| crystal | space group | system | theory | remark | result |
|---|---|---|---|---|---|
| LiH$_{3}$Si$_{2}$O$_{6}$ | #43 | - | r²SCAN | - | crystal density 2.265 g cm⁻³; average distance from each atom to its closest neighbor 1.380 Å; lattice constant a 15.16 Å; b lattice parameter 18.14 Å; unit-cell parameter c 6.916 Å |
| RuIrCu$_{2}$Al$_{8}$ intermetallic | #89 | zinc-on-copper substitution (ZnCu) (next to 8 Al and 2 Ru), substituted fraction x = 1/8 | r²SCAN | - | substitution energy 0.46 eV |
| NaBi$_{2}$ intermetallic | #227 | germanium-on-bismuth substitution (GeBi), substituted fraction x = 1/16 | r²SCAN | doubtful | density of electronic states g(E) within roughly 0.4 eV on either side of the Fermi level 0.250 states/eV per atom |
| HfTiAsP | #164 | lead-on-arsenic substitution (PbAs), substituted fraction x = 1/8 | r2SCAN+rVV10 | - | substitution energy 2.54 eV |
| titanium tantalum niobium nitride (Ti$_{3}$Ta$_{2}$Nb$_{2}$N$_{7}$) | #8 | neutral vacant tantalum site (VTa) (site 1 of 2), calculated in a cell of 42 atoms | optB88-vdW | - | density of electronic states g(E) within roughly 0.4 eV on either side of the Fermi level 0.453 states/eV per atom |
| Ni5Cu3Au | Imm2 | - | EAM (force field) | - | isotropic shear modulus μ (Hill approximation) 58.91 GPa; Young's modulus (Voigt–Reuss–Hill average) 154.7 GPa; highest phonon frequency at q = 0 for the cell used in the calculation 260.1 cm⁻¹; E$_{mix}$ (ref. Ni$_{5}$Cu$_{4}$ and Ni$_{5}$Au$_{4}$, both I4/mmm) -17.20 meV atom⁻¹; ν$_{VRH}$ 0.313; longitudinal sound speed in the polycrystalline material 4.507 km/s |
| Ga$_{4}$Ge$_{2}$SeS | #82 | - | SOGGA11-X | - | theoretical band-gap energy 2.69 eV |
| gold tin phosphide (AuSn$_{5}$P$_{4}$) | #139 | (100) facet, film 7.8 angstroms in thickness | LDA | doubtful | density of electronic states g(E) within roughly 0.2 eV on either side of the Fermi level 0.399 states/eV per atom |
| WMoS$_{3}$Se | #8 | neutral vacant molybdenum site (VMo), 36 atoms per supercell, pure elements as reference | r2SCAN+D3(BJ) | - | ΔE$_{f}$ 6.76 eV |
| ruthenium oxide (RuO$_{2}$) | #136 | (100) facet, film 11.2 angstroms in thickness | PET-OMAD-S (machine-learned potential) | - | surface energy γ 1.71 J/m² |
| barium copper oxide (Ba$_{2}$Cu$_{3}$O$_{5}$) | #71 | (010) facet, film 3.9 angstroms in thickness | r²SCAN | - | average distance from each atom to its closest neighbor 2.011 Å; separation of the film's two opposite outermost atomic planes 5.519 Å; minimum atomic pair distance r$_{min}$ 1.822 Å |
| Ga3AlP3Sb | R3m | (11-20) surface, 9.9 Å film | PBEsol | - | IP 4.91 eV |